First-principles data

Within HSE06, a neutral strontium vacancy (VSr) in Sr2Au7Zn (P-4m2) (30-atom supercell, elemental reference states) (remark: doubtful: it includes the strain energy of another functional's geometry) is found to have a formation enthalpy of 3.3 eV.
Neutral nitrogen at an interstitial site (N_i) in Ta2PtAl3 (R-3m) (24-atom supercell, elemental reference states) was studied in vdW-DF3-opt1, where its formation enthalpy equals 0.1 eV.
A neutral niobium vacancy (VNb) (site 3 of 6) in Nb14WPt (Cmmm) (32-atom supercell, elemental reference states) was studied in N12 (remark: doubtful: it includes the strain energy of another functional's geometry), where its formation enthalpy equals 3.5 eV.
A neutral yttrium vacancy (VY) (14-fold site) in Y5AgCu2 (I4/mcm) (32-atom supercell, elemental reference states) was studied in PET-OMat-S (machine-learned potential), where its formation enthalpy equals 1.0 eV.
Neutral boron at an interstitial site (B_i) in LiBa3Ta2O9 (P-3m1) (30-atom supercell, elemental reference states) was studied in PBEsol, where its formation enthalpy equals -4.0 eV.
Within PBEsol, a neutral N vacancy (site 3 of 8) in Sc4InGa3N8 (P3m1) (48-atom cell, from the pure elements) is found to have a formation enthalpy of 4.4 eV.
Within r²SCAN+rVV10, a neutral iron vacancy (Vac_Fe) in Ta6VFe (I4/mmm) (32-atom supercell, elemental reference states) (remark: doubtful: it includes the strain energy of another functional's geometry) is found to have a formation enthalpy of 3.0 eV.
Neutral hydrogen at an interstitial site (H_i) in V15Pt (Pm-3m) (supercell size: 32 atoms, chemical potential limit: V-rich) was studied in r²SCAN, where its formation enthalpy equals -0.4 eV.
Within PBEsol, neutral hydrogen at an interstitial site (H_i) in Rb3As2 (C2/c) (supercell size: 30 atoms, chemical potential limit: As-rich) is found to have a formation enthalpy of -0.3 eV.
A neutral gold vacancy (VAu) (site 1 of 2) in Pd12Au3Bi (P4/mmm) (32-atom supercell, elemental reference states) was studied in PBEsol, where its formation enthalpy equals 1.8 eV.
A neutral Al vacancy in BaAg2AlSe4 (I222) (32-atom cell, from the pure elements) was studied in r²SCAN+D3(BJ)-ATM, where its formation enthalpy equals 4.6 eV.
A neutral Ti vacancy in HfTiGe (P31m) (27-atom cell, from the pure elements) was studied in r²SCAN, where its formation enthalpy equals 2.8 eV.
Neutral antisite silver on the nickel sublattice (AgNi) (site 3 of 3) in La2Ni4AgP3 (P-4m2) (30-atom supercell, elemental reference states) was studied in HSE06 (remark: doubtful: it includes the strain energy of another functional's geometry), where its formation enthalpy equals 1.4 eV.
Within r²SCAN, a neutral niobium vacancy (VNb) (site 1 of 5) in Nb14WZn (P4/mmm) (32-atom supercell, elemental reference states) is found to have a formation enthalpy of 2.6 eV.
Neutral antisite gallium on the manganese sublattice (GaMn) in MnIr4Ga3 (I4/mmm) (32-atom supercell, elemental reference states) was studied in PET-OMat-S (machine-learned potential), where its formation enthalpy equals -0.1 eV.
A neutral Nb vacancy (next to 2 Cu, 10 Nb and 2 Ni) in Nb6NiCu (I4/mmm) (32-atom cell, from the pure elements) was studied in HSE06 (remark: doubtful: it includes the strain energy of another functional's geometry), where its formation enthalpy equals 2.7 eV.